r2SCAN gives a fluorine–hydrogen defect pair (F_O–Hᵢ) in alpha-alumina (M_tot = 1 μ_B at q = +3, M_tot = 0 μ_B at q = +2, metastable state at q = +3) (remark: the pair isn't bound at some charges; one charge would lose its carrier to a band; from an extrapolated curve; such barriers missed their lab check, and real ones can be far lower) a classical hole-capture energy barrier from the crossing of the configuration-coordinate curves, initial charge +2 of 0.58 eV and a Marcus-theory energy barrier to hole capture, initial charge +2 of 0.59 eV.
HSE06 gives Re on Ga's site in β-Ga2O3 [C2/m] (on the Ga site with 6 O neighbours at a mean 2.00 Å, net spin 0 μB at charge +4 and 1 μB at charge +3, in a metastable form at charge +4) (remark: from an extrapolated curve; such barriers missed their lab check, and real ones can be far lower) a classical electron-capture energy barrier from the crossing of the configuration-coordinate curves, initial charge +4 of 1.60 eV.
HISS predicts that substitutional cobalt on the silicon site in 3C-silicon carbide (M_tot = 3 μ_B at q = 0, M_tot = 4 μ_B at q = -1, metastable state at q = 0) (remark: the spin is unsure; such barriers missed their lab check, and real ones can be far lower) has a classical electron-capture energy barrier from the crossing of the configuration-coordinate curves, initial charge 0 of 1.49 eV, an Eb (Marcus), electron capture, q = 0 of 1.51 eV and a Marcus-theory energy barrier to hole capture, initial charge -1 of 0.49 eV.
HISS predicts that a sulfur–vacancy defect pair (S_As–V_Ga) in zinc-blende gallium arsenide [No. 216] (spin-polarized, total moment 1 μB at charge state -1 and 0 μB at charge state -2) (remark: the carrier changes its orbital on the way; from an extrapolated curve; such barriers missed their lab check, and real ones can be far lower) has a classical electron-capture energy barrier from the crossing of the configuration-coordinate curves, initial charge -1 of 0.27 eV.
HSE06 predicts that substitutional osmium on the titanium site in rutile titanium dioxide [No. 136] (spin-polarized, total moment 3 μB at charge state +1 and 2 μB at charge state 0) (remark: the carrier changes its orbital on the way; depends on the cell's size; the host also self-traps holes; such barriers missed their lab check, and real ones can be far lower) has a classical hole-capture energy barrier from the crossing of the configuration-coordinate curves, initial charge 0 of 0.54 eV and a Marcus-theory energy barrier to hole capture, initial charge 0 of 0.57 eV.
r2SCAN gives Ir on Si's site in diamond cubic Si [Fd-3m] (net spin 1 μB at charge 0 and 0 μB at charge -1) (remark: one charge would lose its carrier to a band; from an extrapolated curve; such barriers missed their lab check, and real ones can be far lower) a classical hole-capture energy barrier from the crossing of the configuration-coordinate curves, initial charge -1 of 2.12 eV.
HISS gives a lithium–sulfur defect pair (Li_Ga–S_N) in wurtzite gallium nitride [No. 186] (spin-polarized, total moment 1 μB at charge state 0 and 0 μB at charge state -1) (remark: from an extrapolated curve; such barriers missed their lab check, and real ones can be far lower) a classical hole-capture energy barrier from the crossing of the configuration-coordinate curves, initial charge -1 of 0.08 eV.
DD-r2SCAN predicts that a nitrogen–nitrogen defect pair (N_O–N_O) in m-hafnium oxide (3-fold Hf-coordinated O site (mean distance 2.08 Å) and 3-fold Hf-coordinated O site (mean distance 2.08 Å), total magnetic moment 0 μB for q = 0 and 1 μB for q = -1, metastable configuration for q = -1) (remark: it has rearranged away from the named sites; one charge is never the lowest (negative U); such barriers missed their lab check, and real ones can be far lower) has a classical electron-capture energy barrier from the crossing of the configuration-coordinate curves, initial charge 0 of 0.00 eV and an Eb (Marcus), electron capture, q = 0 of 0.00 eV.
HSE06 gives a nitrogen interstitial in monoclinic zirconia [No. 14] (spin-polarized, total moment 0 μB at charge state +3 and 1 μB at charge state +2) (remark: such barriers missed their lab check, and real ones can be far lower) a classical electron-capture energy barrier from the crossing of the configuration-coordinate curves, initial charge +3 of 1.53 eV and an Eb (Marcus), electron capture, q = +3 of 1.46 eV.
r2SCAN gives a fluorine–vacancy defect pair (F_O–V_In) in cubic indium oxide (6-fold O-coordinated In site, mean distance 2.19 Å, total magnetic moment 2 μB for q = +2 and 1 μB for q = +1) (remark: the same atoms are lower as another defect; one charge would lose its carrier to a band; the host also self-traps holes; such barriers missed their lab check, and real ones can be far lower) a classical hole-capture energy barrier from the crossing of the configuration-coordinate curves, initial charge +1 of 0.14 eV.
HSE06 predicts that substitutional nitrogen on the sulfur site in zinc-blende ZnS [No. 216] (spin-polarized, total moment 1 μB at charge state 0 and 0 μB at charge state -1) (remark: one vibration describes it poorly; from an extrapolated curve; such barriers missed their lab check, and real ones can be far lower) has a classical hole-capture energy barrier from the crossing of the configuration-coordinate curves, initial charge -1 of 0.04 eV.
HISS gives Sb on La's site in hexagonal La2O3 [P-3m1] (net spin 0 μB at charge +2 and 1 μB at charge +1, in a metastable form at charge +1) (remark: one charge is never the lowest (negative U); one vibration describes it poorly; the host also self-traps holes; such barriers missed their lab check, and real ones can be far lower) a classical hole-capture energy barrier from the crossing of the configuration-coordinate curves, initial charge +1 of 0.62 eV and a Marcus-theory energy barrier to hole capture, initial charge +1 of 0.34 eV.
DD-r2SCAN predicts that Mg on Al's site next to a vacancy of Al in wurtzite AlN [P63mc] (net spin 2 μB at charge -2 and 1 μB at charge -3) (remark: the pair isn't bound at some charges; from an extrapolated curve; such barriers missed their lab check, and real ones can be far lower) has a classical electron-capture energy barrier from the crossing of the configuration-coordinate curves, initial charge -2 of 1.86 eV.
HSE06 gives a carbon–hydrogen defect pair (C_O–Hᵢ) in ordered Hf₀.₅Zr₀.₅O₂ [No. 7] (2Hf+2Zr-coordinated O site (mean 2.19 Å), net spin polarization 1 μB in the -2 charge state and 0 μB in the -3 charge state, -2 state taken in its metastable configuration) (remark: one charge is never the lowest (negative U); the host also self-traps holes; from an extrapolated curve; such barriers missed their lab check, and real ones can be far lower) a classical hole-capture energy barrier from the crossing of the configuration-coordinate curves, initial charge -3 of 1.32 eV.
DD-r2SCAN gives Si on P's site in zinc-blende GaP [F-43m] (net spin 1 μB at charge 0 and 0 μB at charge -1) (remark: from an extrapolated curve; such barriers missed their lab check, and real ones can be far lower) a classical hole-capture energy barrier from the crossing of the configuration-coordinate curves, initial charge -1 of 0.15 eV and a Marcus-theory energy barrier to hole capture, initial charge -1 of 0.08 eV.